Simulation summary

In (Im-3m) was studied in DFT (PBE) (remark: doubtful), where its average DOS within approximately ±0.4 eV of the Fermi level equals 0.538 states/eV per atom. Within DFT (PBE), GeBi2Te4 (R3m) is found to have a calculated bandgap of 0.3 eV. Experiment gives GeBi2Te4 (trigonal, R-3m) a band gap of 0.19 eV. Within DFT (PBEsol), Ca3Ag3SbPAs (P-6) is found to have a highest Gamma-point phonon wavenumber of the calculated cell of 239.2 cm⁻¹ and an E_mix (ref. Ca3Ag3P2As and Ca3Ag3Sb2As, both P31m) of 11.81 meV atom⁻¹. BaSrNF (R3m) was studied in DFT (PBEsol), where its Voigt–Reuss–Hill shear modulus equals 23.60 GPa, its Young's modulus (Voigt–Reuss–Hill average) equals 61.99 GPa, its elastic stiffness c11 equals 109.3 GPa, its elastic stiffness c12 equals 36.88 GPa and its elastic stiffness c13 equals 34.15 GPa.